formula  case  functional  remark  result
vacuum-separated HfO2 (010) slab containing 6 cation planes and constructed from the non-centrosymmetric orthorhombic structure (space group Pca2_1)  polar axis: c, adsorbed H2O: 2 per face, cell area: 26 Å²  r2SCAN on r2SCAN+rVV10 geometries  the same calculation in r2SCAN+rVV10 missed its lab check  surface energy γ (mean of both faces, relative to the crystal and free H2O at 0 K) -0.2 J m⁻²; [E(slab + n H2O) − E(bare slab) − n E(H2O)]/n -1.859 eV
vacuum-separated Hf0.5Zr0.5O2 (110) slab containing 6 cation planes and constructed from the tetragonal structure (space group P42/nmc)  Miller indices referred to a 3.6 × 3.6 × 5.2 Å cell, alternating Hf and Zr planes, 2 H2O adsorbed per 26 Å² cell on each surface  PBEsol on r2SCAN+rVV10 geometries  the same calculation in r2SCAN+rVV10 missed its lab check; it may have no barrier to the lower form; only metastable  surface energy γ (mean of both faces, relative to the crystal and free H2O at 0 K) -0.3 J m⁻²; [E(slab + n H2O) − E(bare slab) − n E(H2O)]/n -1.780 eV
vacuum-separated ZrO2 (100) slab containing 6 cation planes and constructed from the non-centrosymmetric orthorhombic structure (space group Pca2_1)  26 Å² surface cell with 2 O chemisorbed on each side in a peroxide configuration, polar along [001]  HSE06 on r2SCAN+rVV10 geometries  not checked against measurements  surface energy γ (mean of both faces, relative to the crystal and free O2 at 0 K) 2.0 J m⁻²; ΔE vs. bulk m-phase (P21/c) and free O2 at 0 K 599.8 meV per cation; E_rel of the parent crystal (reference: bulk monoclinic P21/c) 62.7 meV per cation; ΔE_rxn for bare film + O2 → surface peroxide, per O added (negative if exothermic) 0.508 eV; abs. face-to-face vacuum-level offset 0.00 eV; change in ionization potential relative to the bare film (from the bulk VBM, averaged over both surfaces) 1.34 eV
unsupported ultrathin film of alpha-phase Al2O3 (corundum, R-3c) consisting of 8 cation layers parallel to (0001)  hkl in the 4.8 × 4.8 × 13.0 Å cell setting, 2 HF/20 Å² adsorbed on each face  one-shot HSE06 on r2SCAN+rVV10 orbitals and geometries  not checked against measurements  surface energy γ (mean of both faces, relative to the crystal and free HF at 0 K) -0.7 J m⁻²; total energy minus the energies of α-phase bulk (corundum, R-3c) and isolated HF at 0 K -113.2 meV per cation; [E(slab + n HF) − E(bare slab) − n E(HF)]/n -1.516 eV
5-cation-layer rutile (P42/mnm) SnO2(001) slab in vacuum  without adsorbed species  LDA on r2SCAN+rVV10 geometries  not checked against measurements  surface energy γ (mean of both faces) 2.3 J m⁻²; ΔE vs. bulk rutile (P42/mnm) 1299.7 meV per cation; abs. face-to-face vacuum-level offset 0.00 eV
free-standing (100) film of 4 cation layers cut from body-centred tetragonal (P42/mnm) GaN  indices in the a, b, c = 5.5, 5.5, 3.2 Å setting, adsorbate-free  PBEsol on r2SCAN+rVV10 geometries  not checked against measurements  surface energy γ (mean of both faces) 1.2 J m⁻²; energy above the bulk wurtzite phase (P63mc) 442.2 meV per cation; energy of the crystal that it was cut from relative to the bulk wurtzite (P63mc) phase 114.1 meV per cation; abs. face-to-face vacuum-level offset 0.00 eV
isolated TiO2(110) slab of 5 cation planes built from the α-PbO2-like Pbcn phase  indices in the a, b, c = 4.5, 5.5, 4.9 Å setting, adsorbate-free  LDA on r2SCAN+rVV10 geometries  not checked against measurements  surface energy γ (mean of both faces) 1.2 J m⁻²; abs. face-to-face vacuum-level offset 0.02 eV